[LAK] AlHf3N [Cmcm]: density of electronic states g(E) within roughly 0.4 eV on either side of the Fermi level = 0.438 states/eV per atom
[MS1] NiO4Rb4 [C2/m]: density of electronic states g(E) within roughly 0.4 eV on either side of the Fermi level = 0.214 states/eV per atom, degree of spin polarisation around E_F = -62.70 %, largest atomic spin magnetic moment = 0.961 μB
[HSE06] YZr3C2S2 [P3m1], Si substituting for C (next to 6 Zr), 1 in 8: density of electronic states g(E) within roughly 0.4 eV on either side of the Fermi level = 0.266 states/eV per atom
[r2SCAN] CaRhZn2 [Cmcm]: density of electronic states g(E) within roughly 0.4 eV on either side of the Fermi level = 0.415 states/eV per atom
[r2SCAN+SOC] Mo2Nb2W3 [R-3m], neutral W-on-Nb antisite defect, 28 atoms per supercell: density of electronic states g(E) within roughly 0.4 eV on either side of the Fermi level = 0.422 states/eV per atom
[LDA] Al4Ni5Sc [P4/mmm], Cu at the Ni position (14-fold site), site fraction 1/20: density of electronic states g(E) within roughly 0.4 eV on either side of the Fermi level = 0.497 states/eV per atom
[r2SCAN] Cl6Cs2PbPd [Fm-3m], neutral Pb-on-Pd antisite defect, 40 atoms per supercell: density of electronic states g(E) within roughly 0.4 eV on either side of the Fermi level = 0.280 states/eV per atom
[HSE06] Mg15Y [P-6m2]: density of electronic states g(E) within roughly 0.4 eV on either side of the Fermi level = 0.402 states/eV per atom
[vdW-DF3-opt1] Ba9SrCa2 [P4/mmm]: density of electronic states g(E) within roughly 0.4 eV on either side of the Fermi level = 1.504 states/eV per atom
[PBEsol] Al2C4Mo3Nb3 [P3m1], neutral vacant Mo site (site 1 of 3), 48 atoms per supercell: density of electronic states g(E) within roughly 0.4 eV on either side of the Fermi level = 0.448 states/eV per atom
[vdW-DF] W2Mo5 [I4/mmm], neutral W-on-Mo antisite (next to 8 W), 35-atom cell: density of electronic states g(E) within roughly 0.4 eV on either side of the Fermi level = 0.609 states/eV per atom
[optB88-vdW] HfTi7C4N4 [R3m], Bi substituting for Ti (site 6 of 7), 14.3% Bi (remark: doubtful): density of electronic states g(E) within roughly 0.4 eV on either side of the Fermi level = 0.206 states/eV per atom